r2SCAN predicts that cubic NiHoSb (F-43m, No. 216) (evaluated at temperature T = 600 K) has a lattice thermal conductivity (k_L) of 4.7 W/mK, a lattice thermal conductivity κ_pure of isotopically pure material of 4.7 W/mK, a κ_L at 100 nm grain size of 3.7 W/mK, a phonon thermal diffusivity of 2.4 mm²/s, an isochoric heat capacity Cv of 1.98 MJ/(m³ K) and an anharmonic phonon linewidth as a percentage of phonon frequency (weighted by heat capacity) of 2.3. r2SCAN predicts that monoclinic MgBa2Si2O7 (evaluated at temperature T = 600 K) has a κ_L along a of 2.5 W/mK, a κ_L,b of 1.5 W/mK and a κ_L,c of 2.6 W/mK.